Calculated properties

NiSi (Pnma), free-standing 0.84 nm thick (001) film, 12 atomic layers, both faces Si-terminated and cut 0.59 Å above the next Ni layer, with 5.9 N atoms/nm² adsorbed in an ordered layer on the top face by r2SCAN meta-GGA → N(EF) per atom of the conductor 0.450 states/(eV atom)
Pt (Fm-3m), free-standing 1.36 nm thick (111) film, 6 atomic layers by PBEsol + non-self-consistent spin-orbit coupling → g(EF), electronic density of states per atom at the Fermi level 1.75 states/(eV atom)
ditungsten nitride (I41/amd, #141), Al randomly substituted for W, defect-to-lattice-site ratio 6.2:100, corresponding to 9% of the tungsten positions by LDA on PBEsol geometries → g(EF), electronic density of states per atom at the Fermi level 0.45 states/(eV atom)
niobium (Im-3m, #229), freestanding 1.16-nm-thick (100)-oriented thin film, 7-atomic-layer-thick film by PBEsol + non-self-consistent spin-orbit coupling on rescaled r2SCAN geometries → g(EF), electronic density of states per atom at the Fermi level 1.09 states/(eV atom)
trimolybdenum silicide (Pm-3n, #223), freestanding 0.48-nm-diameter nanowire oriented along the [100] direction, Mo4Si2 per period, 6 atoms in total by PBEsol on rescaled r2SCAN geometries → electronic DOS per atom at the Fermi energy (smearing applied, Fermi energy in the bandgap) 0.0186 states/(eV atom)
tungsten (Im-3m, #229), freestanding 0.8-nm-diameter nanowire oriented along the [110] direction, 14-atom repeat unit by PBEsol on rescaled r2SCAN geometries (remark: functionals differ widely on its moments) → g(EF), electronic density of states per atom at the Fermi level 1.18 states/(eV atom)
tungsten carbide (P-6m2, #187), freestanding 1.06-nm-diameter nanowire oriented along the [0001] direction, W12C12 per period, 24 atoms in total by PBEsol + non-self-consistent spin-orbit coupling on rescaled r2SCAN geometries (remark: functionals differ widely on its moments) → g(EF), electronic density of states per atom at the Fermi level 0.619 states/(eV atom)
scandium trialuminide (Pm-3m, #221), freestanding 0.46-nm-diameter nanowire oriented along the [111] direction, Al5Sc2 per period, 7 atoms in total by RPBE on rescaled r2SCAN geometries (remark: partly reconstructed from the ideal cut; its moments gain little, and may vanish with more k-points) → g(EF), electronic density of states per atom at the Fermi level 0.752 states/(eV atom)
AlMo3 (Pm-3n, #223), randomly distributed Mo vacancies, defect-to-lattice-site ratio 12.0:100, corresponding to 16% of the molybdenum positions by DFT (PBEsol) → g(EF), electronic density of states per atom at the Fermi level 0.68 states/(eV atom)
ruthenium monosilicide (Pm-3m, #221), freestanding 0.93-nm-diameter nanowire oriented along the [100] direction, Ru8Si8 per period, 16 atoms in total by PBEsol + non-self-consistent spin-orbit coupling on rescaled r2SCAN geometries (remark: functionals differ widely on its moments; its moments gain little, and may vanish with more k-points) → g(EF), electronic density of states per atom at the Fermi level 0.804 states/(eV atom)
TiC (Fm-3m), randomly placed Ti vacancies, 2.9 per 100 lattice sites, or 6% of the Ti sites by r2SCAN on PBEsol geometries → g(EF), electronic density of states per atom at the Fermi level 0.25 states/(eV atom)
AlIr (Pm-3m, #221), freestanding 4.02-nm-thick (110)-oriented thin film, 19-atomic-layer-thick film by r2SCAN meta-GGA → g(EF), electronic density of states per atom at the Fermi level 0.202 states/(eV atom)
MoSi2 (I4/mmm), free-standing 0.59 nm thick (101) film, 6 atomic layers, both faces Si-terminated and cut 0.99 Å above the next Mo layer, with 7.4 H atoms/nm² adsorbed in an ordered layer on the top face by PBEsol on rescaled r2SCAN geometries → N(EF) per atom of the conductor 0.418 states/(eV atom)
ditantalum nitride (P-3m1, #164), Mo randomly substituted for Ta, defect-to-lattice-site ratio 12.1:100, corresponding to 18% of the tantalum positions by LDA on PBEsol geometries (remark: a cell changed shape, which a film might not allow) → g(EF), electronic density of states per atom at the Fermi level 0.46 states/(eV atom)
niobium disilicide (P6222, #180), disorder due to antisite defects, long-range order parameter S = 0.50, with 1 fully ordered and 0 fully disordered by DFT (PBEsol) (remark: the lattice partly rebuilt itself on relaxing; not fully relaxed) → g(EF), electronic density of states per atom at the Fermi level 0.41 states/(eV atom), energy per atom relative to the perfect crystal 0.379 eV per atom
ruthenium (P63/mmc, #194), randomly distributed H interstitials, c = 6.2/100 per lattice site by r2SCAN on PBEsol geometries → g(EF), electronic density of states per atom at the Fermi level 0.81 states/(eV atom)
nickel monoaluminide (Pm-3m, #221), randomly distributed C interstitials, 2.8 per 100 lattice sites, initial site selected by a machine-learning potential by DFT (PBEsol) (remark: the interstitials may not be on their most stable site; many interstitials left their starting site) → g(EF), electronic density of states per atom at the Fermi level 0.37 states/(eV atom)
AlOs (Pm-3m, #221), randomly distributed Os vacancies, defect-to-lattice-site ratio 6.1:100, corresponding to 12% of the osmium positions by DFT (PBEsol) → g(EF), electronic density of states per atom at the Fermi level 0.68 states/(eV atom)
rhodium metal (Fm-3m, #225), freestanding 1.76-nm-thick (111)-oriented thin film, 8 atomic layers thick, top surface covered by an ordered hydrogen overlayer at 8 atoms nm⁻² by RPBE on rescaled r2SCAN geometries (remark: functionals differ widely on its moments) → N(EF) per atom of the conductor 1.56 states/(eV atom)
AlPt (P213, #198), freestanding 1.2-nm-diameter nanowire oriented along the [100] direction, Al19Pt19 per period, 38 atoms in total by r2SCAN meta-GGA → g(EF), electronic density of states per atom at the Fermi level 0.373 states/(eV atom)
CoSi2 (Fm-3m), free-standing 0.51 nm thick (111) film, 5 atomic layers, both faces Si-terminated and cut 1.53 Å above the next Si layer by r2SCAN meta-GGA → g(EF), electronic density of states per atom at the Fermi level 0.528 states/(eV atom)
cobalt monosilicide (P213, #198), freestanding 1.1-nm-thick (100)-oriented thin film, 20-atomic-layer slab, both surfaces Co/Si-terminated and cut 0.87 Å above the next Co/Si layer, ordered H adlayer on the top surface at 5.2 atoms/nm² by r2SCAN meta-GGA (remark: magnetic here, unlike the bulk, perhaps spuriously; functionals differ widely on its moments) → N(EF) per atom of the conductor 0.244 states/(eV atom)
hafnium nitride (Fm-3m, #225), S randomly substituted for N, defect-to-lattice-site ratio 12.0:100, corresponding to 24% of the nitrogen positions by r2SCAN on PBEsol geometries → g(EF), electronic density of states per atom at the Fermi level 0.33 states/(eV atom)
Ru2Si (Pnma), free-standing 0.62 nm thick (001) film, 10 atomic layers, both faces Si-terminated and cut 0.24 Å above the next Ru layer by PBEsol on rescaled r2SCAN geometries → g(EF), electronic density of states per atom at the Fermi level 0.692 states/(eV atom)
tantalum disilicide (P6222, #180), Ta randomly substituted for Si, defect-to-lattice-site ratio 3.2:100, corresponding to 5% of the silicon positions by LDA on PBEsol geometries → g(EF), electronic density of states per atom at the Fermi level 0.39 states/(eV atom)
rhodium aluminide (Pm-3m, #221), freestanding 1.55-nm-diameter nanowire oriented along the [111] direction, Al37Rh37 per period, 74 atoms in total by PBEsol on rescaled r2SCAN geometries (remark: a slightly lower magnetic state may exist) → g(EF), electronic density of states per atom at the Fermi level 0.720 states/(eV atom)
iridium (Fm-3m, #225), freestanding 0.67-nm-thick (111)-oriented thin film, 3 atomic layers thick, top surface covered by an ordered oxygen overlayer at 7.8 atoms nm⁻² by PBEsol + non-self-consistent spin-orbit coupling on rescaled r2SCAN geometries (remark: functionals differ widely on its moments) → N(EF) per atom of the conductor 1.36 states/(eV atom)
aluminum (Fm-3m, #225), freestanding 2.99-nm-thick (100)-oriented thin film, 15-atomic-layer-thick film by r2SCAN meta-GGA → g(EF), electronic density of states per atom at the Fermi level 0.349 states/(eV atom)
tantalum trialuminide (I4/mmm, #139), Ta randomly substituted for Al, tetragonal D022, Al-site defect fraction 8%, equivalent to 6.2 in every 100 lattice sites by LDA on PBEsol geometries → g(EF), electronic density of states per atom at the Fermi level 0.32 states/(eV atom)
TiSi (Pnma), free-standing 0.33 nm thick (100) film, 4 atomic layers, both faces Ti-terminated and cut 0.86 Å above the next Si layer by PBEsol on rescaled r2SCAN geometries → g(EF), electronic density of states per atom at the Fermi level 0.489 states/(eV atom)
titanium disilicide (Fddd, #70), disorder due to antisite defects, long-range order parameter S = 0.74, with 1 fully ordered and 0 fully disordered by r2SCAN on PBEsol geometries → g(EF), electronic density of states per atom at the Fermi level 0.42 states/(eV atom), energy per atom relative to the perfect crystal 0.209 eV per atom
ruthenium aluminide (Pm-3m, #221), freestanding 0.48-nm-diameter nanowire oriented along the [100] direction, Al2Ru2 per period, 4 atoms in total by PBEsol + non-self-consistent spin-orbit coupling on rescaled r2SCAN geometries → g(EF), electronic density of states per atom at the Fermi level 0.829 states/(eV atom)